Crystal & Case & Functional & Remark & A_iso(¹¹⁵In) [MHz] & ¹¹⁵In dipolar hyperfine coupling T (A∥ = A_iso + 2T) [MHz] \\
\hline
bixbyite In2O3 & arsenic incorporated on the oxygen sublattice, charge +2, spin 1/2, about C1 symmetry, nucleus: In with 4 O at 2.06 to 2.17 Å and 1 As at 2.43 Å, 2.43 Å from the atom with the most spin & r2SCAN on HSE06 geometries & this charge is never the stable one; the isotropic part lacks core polarization & -93.4 & 3.97 \\